According to PBE+D3(BJ), tetragonal Sb2AlP3 (I-4m2) has a mean density of states in a window of roughly ±0.2 eV centred on EF of 0.253 states/eV per atom.